Calculated properties

Formula  Space group  System  Theory  Remark  Electron mobility at 300 K (in the strained plane, on average) [cm²/(V s)]  Hole mobility at 300 K (normal to the strained plane) [cm²/(V s)]
tetragonal B2NP  I-42d  biaxially strained by -1.2% in the (001) plane  PBEsol on HSE06 bands+SOC  doubtful  718.9  266.9